Computed values

formula & space group & case & functional & remark & result \\
\hline
amorphous In-Ga oxide (In:Ga = 1:2) & - & Ga atom (bonded to 4 O at 1.82 to 1.88 Å) (the higher in coupling of 2 such), defect-free, quenched sample 8 & r2SCAN meta-GGA & such values missed their lab check; a learned potential made the glass & ⁷¹Ga quadrupolar coupling constant C_Q 13.5 MHz; quadrupole asymmetry parameter η 0.29 \\
diamond-cubic Ge & No. 227 & aluminum interstitial defect (Al$_\text{i}$), defect charge of +1 & PBEsol (partly with r2SCAN force constants) + T-matrix & not checked against measurements; from a small supercell, whose images affect the defect strongly; the host's gap nearly or wholly closes in this functional & lowest-lying phonon scattering resonance frequency, phase-shift derived, sharp or broad 4.0 THz \\
OH-covered amorphous SiO$_2$ (4.1 nm⁻²) & - & etch step (*O)3SiF + HF(g) + NH3(g) → (*O)2SiF2 + *OH + NH3(g) (HF breaking the Si-O back bond, with NH3 as the proton's relay), starting geometry around one Si atom: Si-F bond of 1.59 Å, Si-O bonds of 1.60, 1.63 and 1.63 Å, in a cell of 1.45 nm² & rev-vdW-DF2//r2SCAN+rVV10 & not checked against measurements; one patch of a glass that a learned potential made; one site of one small amorphous model; the reference surface relaxed to a lower form; the surface is metastable, as it has a lower form & reaction energy from the separated reactants to the separated products -0.90 eV; reaction energy ΔE = E(separated products) − E(separated reactants), best site found -1.53 eV; reaction energy to the adsorbed products, referenced to the separated reactants, excluding desorption -1.64 eV \\
clean hexagonal La$_2$O$_3$(0001) & - & ordered monolayer of the sulfonic acid C4H10O3S (R-SO3H → RSO3* + H*, R = butyl, H* on a surface anion), 3.74 molecules/nm², 2 per cell & rev-vdW-DF2 & this kind of calculation missed its lab check; includes a rearrangement of the surface & coating thickness t (highest atom of the surface before coating to highest atom of the monolayer, H ignored) 7.0 Å \\
Al$_3$Sc & No. 221 & tungsten atoms randomly occupying aluminum lattice sites, concentration 16% on the aluminum sublattice, 12.0 per 100 sites overall & r2SCAN on PBEsol geometries & - & approximate Sc share of the projected DOS at the Fermi level 41 %; approximate Al share of the projected DOS at the Fermi level 16 %; approximate W share of the projected DOS at the Fermi level 43 % \\
C_O-F complex near the a-HfO$_2$/a-In$_2$O$_3$ interface & - & 2.3 Å from interface 1 on the amorphous In$_2$O$_3$ side & HISS & one site in one model; shallow levels aren't counted; includes a wider rearrangement of the stack & Fermi-level-independent charge state in the band gap of amorphous In$_2$O$_3$ 5 e \\
bond-cleaving attack of HF, accompanied by H$_3$PO$_4$, on the Si–N bond of the Si3N4 cluster model Si(NH$_2$)$_2$(OH)-NH$_2$ in water & - & 1 M pre-complexed etchant, +3 explicit H2O, associative route, alternative to the lowest route found & ωB97M-V/C-PCM//B3LYP-D4 & this method missed its lab check; ωB97M-V's Si-N barriers are far below those from measured etch rates & maximum Gibbs energy rise from the reactants or any minimum to a later transition state at 25 °C 56.9 kJ/mol \\
Ru(acac)2(CO)$_2$(ads) → Ru(CH$_3$C(O)CHC(CH$_2$)O)(acac)(CO)$_2$(ads) + H(ads) on B-precovered Ru(0001) (23.9 B/nm²) & - & 1.59 nm² cell, acac: acetylacetonate & rev-vdW-DF2 & this method missed its lab check on clean surfaces' barriers; the surface itself rearranges; the search may have missed a lower arrangement of the layer & activation barrier relative to the adsorbed reactant 1.27 eV; transition-state energy relative to the gas-phase reactant -0.69 eV; transition-state energy relative to that on the clean surface, both referenced to the gas phase 2.15 eV \\
the reaction Co(acac)2(g) + BH3(g) → Co(s) + BH2OC(CH3)(CHC(CH3)(O))(g) + 2 C2H4(g) + CO2(g) & - & acac: acetylacetonate & optB88-vdW//rev-vdW-DF2 & this method missed its lab check, putting depositions too far uphill & reaction energy (electronic) -0.98 eV; ΔG at 200 °C with each gas at 1 bar -2.53 eV; ΔG at 300 °C with each gas at 1 bar -2.84 eV; ΔG at 400 °C with each gas at 1 bar -3.14 eV \\
corundum (Al$_2$O$_3$) & - & complex of an yttrium-on-aluminum substitution and interstitial oxygen (Y$_\text{Al}$–O$_\text{i}$), charge +1, spin 1/2, about C1 symmetry, nucleus: O with 1 O at 1.32 Å, 2 Al at 1.90 to 2.09 Å and 1 Y at 2.44 Å, 1.32 Å from the atom with the most spin & PBEsol on HSE06 geometries & - & isotropic ¹⁷O HFCC -10.5 MHz; anisotropic ¹⁷O hyperfine coupling constant b (A∥ = a + 2b) -45.9 MHz; quadrupolar coupling constant χ of oxygen-17 -14.0 MHz; spin density integrated over the atom's Voronoi cell 0.250 electrons \\
calcium and titanium co-doped AlN, hexagonal BN-like polymorph with planarity enforced, 8.33% and 8.33% of cation sites respectively & - & on a wurtzite-phase (0001) template at +3% epitaxial strain, single quasirandom Al$_{40}$Ca$_4$Ti$_4$N$_{48}$ supercell & r2SCAN meta-GGA & not checked against measurements & lattice parameter a 3.279 Å; c-axis lattice parameter 4.341 Å \\
the aqueous reaction HOCl + Ge(OH)(GeH3)3 → HCl + Ge(OH)(GeH3)2(OGeH3) & - & undissociated molecules at 1 mol/L in pure water, no explicit solvent & ωB97M-V/SMD//B3LYP-D4 & checked against only a few measurements & Gibbs free energy change for the reaction at 25 °C -279.0 kJ/mol; change in electronic energy on reaction -282.9 kJ/mol \\